formula; symmetry; theory; result
ordered InI0.25Cl0.75; Cmmm; r2SCAN+rVV10; "electron occupation of the 5s subshell per indium atom 1.9; mean energy of the filled indium 5s states measured from the valence band edge -3.23 eV; electron occupation of the 5p subshell per indium atom 0.8; electron occupation of the 5p subshell per iodine atom 5.2; mean energy of the filled iodine 5p states measured from the valence band edge -3.07 eV; electron occupation of the 3p subshell per chlorine atom 5.4"
CrNiRhPt; Pmmm; r²SCAN; "electron occupation of the 5d subshell per platinum atom 8.9; platinum 5d band centre (filled states only, Fermi level at zero) -4.03 eV"
Cs3SiF7; P4/mbm; r²SCAN; "electron occupation of the 5p subshell per cesium atom 5.9; mean energy of the filled cesium 5p states measured from the valence band edge -5.49 eV; electron occupation of the 3p subshell per silicon atom 0.6; mean energy of the filled silicon 3p states measured from the valence band edge -5.24 eV; electron occupation of the 2p subshell per fluorine atom 5.7; mean energy of the filled fluorine 2p states measured from the valence band edge -2.78 eV"
C15H17BrO3S; P-1; r2SCAN+rVV10; "electron occupation of the 2p subshell per carbon atom 2.8; mean energy of the filled carbon 2p states measured from the valence band edge -4.72 eV; electron occupation of the 1s subshell per hydrogen atom 0.7; mean energy of the filled hydrogen 1s states measured from the valence band edge -5.05 eV; electron occupation of the 2p subshell per oxygen atom 4.6; mean energy of the filled oxygen 2p states measured from the valence band edge -4.02 eV"
Ba4Sn3MoO12; I4/mmm; r2SCAN+U; "electron occupation of the 5p subshell per barium atom 5.9; mean energy of the filled barium 5p states measured from the valence band edge -11.68 eV; electron occupation of the 5s subshell per tin atom 0.6; mean energy of the filled tin 5s states measured from the valence band edge -8.02 eV; electron occupation of the 5p subshell per tin atom 0.9; mean energy of the filled tin 5p states measured from the valence band edge -5.32 eV"
KPbPS4; P21/m; r2SCAN+rVV10; "electron occupation of the 3p subshell per sulfur atom 4.7; mean energy of the filled sulfur 3p states measured from the valence band edge -2.03 eV"
NaYb(CO3)2; Pmc21; r²SCAN; "electron occupation of the 2p subshell per oxygen atom 4.7; mean energy of the filled oxygen 2p states measured from the valence band edge -3.29 eV"
alpha-Cd3TeO6; -; r²SCAN; "electron occupation of the 4d subshell per cadmium atom 9.9; mean energy of the filled cadmium 4d states measured from the valence band edge -6.32 eV; electron occupation of the 5s subshell per tellurium atom 0.7; mean energy of the filled tellurium 5s states measured from the valence band edge -9.44 eV; electron occupation of the 5p subshell per tellurium atom 1.2; mean energy of the filled tellurium 5p states measured from the valence band edge -5.12 eV"
MnCo6In5; Cmmm; r²SCAN; "electron occupation of the 3d subshell per manganese atom 5.6; manganese 3d band centre (filled states only, Fermi level at zero) -2.40 eV; electron occupation of the 3d subshell per cobalt atom 7.9; cobalt 3d band centre (filled states only, Fermi level at zero) -1.78 eV; electron occupation of the 5s subshell per indium atom 1.1; indium 5s band centre (filled states only, Fermi level at zero) -6.62 eV"
Mg2RhZn6; P-3m1; r²SCAN; "electron occupation of the 4d subshell per rhodium atom 8.9; rhodium 4d band centre (filled states only, Fermi level at zero) -2.42 eV; electron occupation of the 3d subshell per zinc atom 10; zinc 3d band centre (filled states only, Fermi level at zero) -7.66 eV"
Pd7SnSb2As2; I4/mmm; r²SCAN; "electron occupation of the 4p subshell per arsenic atom 3.4; arsenic 4p band centre (filled states only, Fermi level at zero) -3.75 eV"
LaZn2Ga2; I4/mmm; r²SCAN; "electron occupation of the 4s subshell per gallium atom 1.3; gallium 4s band centre (filled states only, Fermi level at zero) -6.28 eV; electron occupation of the 4p subshell per gallium atom 2.5; gallium 4p band centre (filled states only, Fermi level at zero) -2.94 eV"